When interstitial H near the interface of amorphous SiO2 on monolayer MoS2 (0.4 Å into the monolayer MoS2 from interface 1, bonded to 1 O at charge +1, bonded to 1 S at charge -1) is calculated with HSE06+D3(BJ) (remark: one site in one model; shallow levels aren't counted; its depth differs with its charge), the ground-state charge for an electron chemical potential at the VBM of monolayer MoS2 is 1 e and the lowest-energy charge state when the Fermi level is at the conduction band edge of the MoS2 monolayer is -1 e.

When the C–C complex (C_{O}–C_{O}) in beta-Ga2O3 (charge +1, at a 3-fold site of O, Ci symmetry, local vibrational mode: the only one, mainly a stretch of C-C) is calculated with HSE06 at r2SCAN's lattice (remark: its lab check passed, but had no case like this), the ω_harm is 1695 1/cm.